* Ru8Ge [I4/mmm]: DFT-r2SCAN theoretical density 11.82 g/cc, ⟨d_NN⟩ 2.600 angstrom, unit cell dimension a 8.069 angstrom, c 3.803 angstrom, mean distance d_avg of the 12 nearest atoms from the Ru site 2.684 angstrom
* tetragonal Sb₂AsBi [#122]: DFT-r2SCAN theoretical density 7.894 g/cc, ⟨d_NN⟩ 3.000 angstrom, unit cell dimension a 8.404 angstrom, c 6.283 angstrom, mean distance d_avg of the 4 nearest atoms from the Sb site 3.058 angstrom